DFT results

| Compound | Symmetry | Case | Functional | Remark | Result |
|---|---|---|---|---|---|
| In₅Ga₃P₄As₄ | R3m | - | PET-MAD-S 1.6 (machine-learned potential) | without LO-TO splitting | top optical phonon 350 cm⁻¹ |
| pyrite-type GeN₂ | Pa3̄ | uniaxial strain ∥ [111]: -3% | hybrid DFT (HSE06) | - | volume 8.2 Å³ per atom |
| BaIn₂ | Imma | - | DFT (r2SCAN) | - | density of states within about 0.4 eV of the Fermi level 0.255 states/eV per atom; shear modulus (Hill average) 25.11 GPa; Young's modulus (Hill average) 60.64 GPa; Poisson's ratio (Hill average) 0.208; longitudinal speed of sound in a polycrystal 3.305 km/s; transverse speed of sound in a polycrystal 2.008 km/s |
| MgCdY₆Zn₄ | P4/mmm | - | DFT (r2SCAN) | - | bulk modulus 59 GPa |
| CoIr₃ | I4/mmm | - | PET-OMat-S (machine-learned potential) | - | volume 13.6 Å³ per atom |
| Cs₂Cu₂ZrTe₄ | C222 | - | MS1 | - | hole mass (harmonic mean over directions) 0.935 m_e |
| Sc₂PBi | P6₃/mmc | - | TM | - | density of states within about 0.2 eV of the Fermi level 0.639 states/eV per atom |
| PtNi₃S₆ | R3̄ | R3̄ configuration, 12% heteroatomic pairs | DFT (r2SCAN) | - | volume 15.5 Å³ per atom |
| Cu₉ZnGa₂ | P4/mmm | - | DFT (r2SCAN) | doubtful: it includes the strain energy of another functional's geometry | energy of formation -0.09 eV per atom |
| CuInO₂ | C2 | - | WC | - | density of states within about 0.2 eV of the Fermi level 0.371 states/eV per atom |
| Fe₂Co₂In | R3̄m | - | DFT-PBEsol | - | lowest optical phonon at the zone centre (negative if imaginary) 178.1 cm⁻¹ |
| NbAl6 | C2/m | - | DFT (r2SCAN) | - | volume 16.3 Å³ per atom |
| ZrV2SiC4 | P3m1 | on the lattice of ZrMo2SiC4 | r²SCAN+SOC | - | net moment 0.25 μB per atom |
| CdZn3S3Se | Cm | - | hybrid DFT (HSE06) | - | calculated smallest direct gap 2.636 eV |
| PuGa2 | P6/mmm | - | DFT (LDA) | doubtful: it relaxed to a cell whose proportions differ from the given one's by over 8%; without LO-TO splitting | top optical phonon 201 cm⁻¹ |
| ScPt₃Ge | P4mm | constrained to the YPt₃Ge lattice | HSE12s | - | calculated band gap 0.00 eV |
| Sr₂Ni₃ZnGe₄ | P4̄m2 | constrained to the Sr₂Pt₃ZnGe₄ lattice | HSE12 | - | density of states within about 0.2 eV of the Fermi level 0.308 states/eV per atom |
| BaMgC₂N₄ | R3̄m | - | DFT (r2SCAN) | - | volume 15.2 Å³ per atom |
| Zn₂SnGeN₄ | Pmn2₁ | (010) in-plane biaxial strain of +2.25% | DFT-PBEsol | - | volume 12.7 Å³ per atom |
| CoNi₂Hg | P4/mmm | - | WC | - | density of states within about 0.2 eV of the Fermi level 1.103 states/eV per atom; mean Fermi velocity 2.493 10⁵ m/s; spin polarisation near the Fermi level -66.27 %; largest spin moment on one atom 1.794 μB |
| V₄ZrS₁₀ | P3̄m1 | -3% biaxial (0001) strain at constant perpendicular cell length | PBEsol+DMFT | - | largest lasting moment of a d shell in the paramagnet 0.485 μB; largest instantaneous moment of a d shell 1.851 μB; mass enhancement of the quasiparticles 1.452 |
| ZrTeSe₂ | Pm | constrained to the ZrTeS₂ lattice | rev-vdW-DF2 | - | density of states within about 0.2 eV of the Fermi level 0.205 states/eV per atom |
| Sn₂TeSe₆ | P3̄1m | constrained to the Sn₂TeS₆ lattice | DFT (r2SCAN) | - | density of states within about 0.2 eV of the Fermi level 0.043 states/eV per atom |
| Ga₇AlTe₂Se₆ | P3m1 | uniaxial strain ∥ [11̄00]: +2% | AK13 | - | hole mass (harmonic mean over directions) 0.627 m_e |